Formula  Symmetry  Theory  Mean atomic volume [A^3/atom]
Cd₂PdPtH₈  C2/m  HSE12+SOC  10.1